Compound	Symmetry	Functional	Remark	Formation energy from the elements [eV atom⁻¹]
tetragonal Zr₂VAg intermetallic	P4/mmm	LAK	doubtful: it includes the strain energy of another functional's geometry	0.13